Compound, Symmetry, Case, Theory, Result
Cu2Ag2EuSrGe4, "C222, No. 21", -, DFT (PBEsol), electronic density of states near the Fermi level (within about 0.4 eV) 0.898 states/eV per atom; spin polarization near EF 65.03 %; Hill-averaged shear modulus GH 41.70 GPa; isotropic Young's modulus in the Voigt–Reuss–Hill (VRH) scheme 107.0 GPa; highest zone-center phonon frequency of the computed cell 243.8 1/cm; maximum site-projected spin moment 6.721 μ_B
B2 AlRu, -, "Zr substitutional on Al (ZrAl), 1 of 16 replaced", DFT (r2SCAN), electronic density of states near the Fermi level (within about 0.4 eV) 0.729 states/eV per atom
V4CaO8, "P1, No. 1", -, hybrid DFT (HSE06), electronic density of states near the Fermi level (within about 0.4 eV) 0.002 states/eV per atom; maximum site-projected spin moment 1.606 μ_B
Cu3AsS4, I-42m, "N substituting for S, 1 in 16", r²SCAN+SOC, electronic density of states near the Fermi level (within about 0.4 eV) 0.331 states/eV per atom
CuZrGe, "P4/nmm, No. 129", "Pt substitutional on Cu (PtCu), 1 of 8 replaced", DFT (r2SCAN), electronic density of states near the Fermi level (within about 0.4 eV) 0.378 states/eV per atom
InPd3Sr2Ge4, "P-4m2, No. 115", -, DFT (r2SCAN), electronic density of states near the Fermi level (within about 0.4 eV) 0.404 states/eV per atom
SnTaHfSe6, "Cm, No. 8", "neutral Se vacancy (VSe) (next to 2 Hf and 1 Ta), 27-atom simulation cell", BEEF-vdW, electronic density of states near the Fermi level (within about 0.4 eV) 0.247 states/eV per atom
ordered In2.5Al0.5NAs2, "P3m1, No. 156", "neutral In vacancy (VIn) (site 4 of 5), 36-atom simulation cell", hybrid DFT (HSE06), electronic density of states near the Fermi level (within about 0.4 eV) 0.157 states/eV per atom